Computed values

At the r2SCAN level, a Zn atom (bonded to 4 O at 1.93 to 2.08 Å) in amorphous phase of In-Ga-Zn-O with 3:1:1 cation stoichiometry (defect-free, melt-quenched sample 7) (remark: such values missed their lab check; a learned potential made the glass; the sign means little, as η is near 1) shows a ⁶⁷Zn quadrupolar coupling constant C_Q of 13.4 MHz and a ηQ of 1.